Simulation summary

r2SCAN ΔSCF on r2SCAN+rVV10 geometries predicts that a surface Si atom (bonded to 3 Si, and to B of the adsorbate; 0.2 Å below the adsorbate-free surface's top heavy atom) beside reacted BMe3 (split into C2H6B (on Si) and CH3 (on Si)) on unpassivated silicon (100) in the p(2×2) tilted-dimer structure (0.85 nm⁻² coverage) (remark: its lab check passed, but had no case like this; other products may be lower) has a core-level Si 2p3/2 binding energy (from the vacuum level of the adsorbate-free surface, calibrated to one measured line) of 104.12 eV, a core-level Si 2p3/2 binding-energy shift (relative to the substrate's own line) of -0.13 eV, an initial-state part of the Si 2p3/2 shift (relative to the substrate's own line) of -0.29 eV and a final-state (screening) part of the Si 2p3/2 shift (relative to the substrate's own line) of 0.16 eV.
r2SCAN ΔSCF on r2SCAN+rVV10 geometries predicts that a surface Si atom (bonded to 2 Co and 2 Si, and to C of the adsorbate; level with the adsorbate-free surface's top heavy atom; one of 2 alike) beside intact adsorbed CF on clean CoSi₂(111) surface with Si–Co–Si trilayer termination (0.91 nm⁻² coverage) (remark: its lab check passed, but had no case like this; at best metastable, as a reacted form is lower; a bond of the surface opens) has a core-level Si 2p3/2 binding energy (from the Fermi level, calibrated to one measured line) of 98.97 eV, a core-level Si 2p3/2 binding-energy shift (relative to the substrate's own line) of -0.42 eV, an initial-state part of the Si 2p3/2 shift (relative to the substrate's own line) of -0.19 eV and a final-state (screening) part of the Si 2p3/2 shift (relative to the substrate's own line) of -0.23 eV.
HSE06 ΔSCF on r2SCAN+rVV10 geometries gives a Si atom (in Cl4H2NSi2; bonded to 3 Cl and Si) of the adsorbed product of the step O-Si(SiCl3)Cl2* + NH3 → O-Si(SiCl3)Cl(NH2)* + HCl (earlier: Si2Cl6 binds at O-H and loses Cl as HCl; SiCl3 = trichlorosilyl) on α-cristobalite SiO2(101) with 4.9 single silanols per nm² (coverage 0.61 per nm²) (remark: its lab check passed, but had no case like this; the product may have lower forms) a core-level Si 2p3/2 binding energy (from the vacuum level of the adsorbate-free surface, calibrated to one measured line) of 108.89 eV and a core-level Si 2p3/2 binding-energy shift (relative to the substrate's own line) of 0.20 eV.
RPBE ΔSCF on r2SCAN+rVV10 geometries gives a Si atom (in C3H9Si; bonded to 3 C, and to Si of the surface) of reacted SiMe3F (split into C3H9Si (on Si) and F (on Si)) on bare NiSi(010), in the setting Pnma, whose b is the shortest axis (coverage 0.89 per nm²) (remark: its lab check passed, but had no case like this; the thin slab distorts; the surface is metastable, as it has a lower form; other products may be lower) a core-level Si 2p3/2 binding energy (from the Fermi level, calibrated to one measured line) of 99.50 eV and a core-level Si 2p3/2 binding-energy shift (relative to the substrate's own line) of -0.17 eV.
r2SCAN ΔSCF on r2SCAN+rVV10 geometries predicts that a surface Si atom (bonded to 3 N, and to Cl of the adsorbate; 0.4 Å above the adsorbate-free surface's top heavy atom; Si-N 1.71 to 1.72 Å, Si-adsorbate Cl 2.06 Å; one of 2 alike) beside reacted HfCl4 (split into Cl2Hf (on N and Si) and 2 × Cl (on Si)) on clean β-Si₃N₄(10-10) slab (0.76 nm⁻² coverage) (remark: its lab check passed, but had no case like this; other products may be lower) has a core-level Si 2p3/2 binding energy (from the vacuum level of the adsorbate-free surface, calibrated to one measured line) of 108.11 eV, a core-level Si 2p3/2 binding-energy shift (relative to the substrate's own line) of 0.72 eV, an initial-state part of the Si 2p3/2 shift (relative to the substrate's own line) of 0.62 eV and a final-state (screening) part of the Si 2p3/2 shift (relative to the substrate's own line) of 0.10 eV.
r2SCAN ΔSCF on r2SCAN+rVV10 geometries gives a Si atom (bonded to 3 C and Cl) of intact adsorbed SiMe3Cl on clean Mo(110) surface (0.89 nm⁻² coverage) (remark: its lab check passed, but had no case like this; at best metastable, as a reacted form is lower) a core-level Si 2p3/2 binding energy (from the Fermi level, calibrated to one measured line) of 101.57 eV.
r2SCAN ΔSCF on r2SCAN+rVV10 geometries gives a Si atom (bonded to 3 C, and to O of the surface) of intact adsorbed SiMe3Cl on a-InGaZnO₄ (6.9 OH/nm²) (0.86 nm⁻² coverage) (remark: its lab check passed, but had no case like this; one small patch, and a learned potential made the glass; the surface is metastable, as it has a lower form; partly dissociated, with a bond stretched by over 18%; at best metastable, as a reacted form is lower) a core-level Si 2p3/2 binding energy (from the vacuum level of the adsorbate-free surface, calibrated to one measured line) of 105.78 eV.
r2SCAN ΔSCF on r2SCAN+rVV10 geometries predicts that a surface Si atom (bonded to O and 3 Ge; 1.5 Å below the surface's top heavy atom) of OH/H-terminated Si₀.₅Ge₀.₅(100) (OH on Si and H on Ge of each dimer, alternating sides along the row) (remark: one random arrangement of the alloy) has a core-level Si 2p3/2 binding energy (from the vacuum level, calibrated to one measured line) of 104.56 eV, a core-level Si 2p3/2 binding-energy shift (relative to the substrate's own line) of 0.93 eV, an initial-state part of the Si 2p3/2 shift (relative to the substrate's own line) of 0.59 eV and a final-state (screening) part of the Si 2p3/2 shift (relative to the substrate's own line) of 0.34 eV.
PBEsol ΔSCF on r2SCAN+rVV10 geometries predicts that a Si atom (in Cl5Si2; bonded to 2 Cl and Si, and to O of the surface) of reacted Si2Cl6 (split into Cl5Si2 (on Hf and O) and Cl (on Hf)) on hydroxylated (-111) face of monoclinic-phase HfO₂ bearing 2.3 terminal and 2.3 bridging OH groups per square nanometer (0.76 nm⁻² coverage) (remark: its lab check passed, but had no case like this; other products may be lower) has a core-level Si 2p3/2 binding energy (from the vacuum level of the adsorbate-free surface, calibrated to one measured line) of 107.01 eV.
RPBE ΔSCF on r2SCAN+rVV10 geometries gives a Si atom (in C2H6Si; bonded to 2 C, and to 2 Ru of the surface) of reacted SiHMe3 (split into C2H6Si (on Ru), H (on Ru) and CH3 (on Ru)) on bare RuAl(110) (coverage 1.00 per nm²) (remark: its lab check passed, but had no case like this; other products may be lower) a core-level Si 2p3/2 binding energy (from the Fermi level, calibrated to one measured line) of 99.41 eV.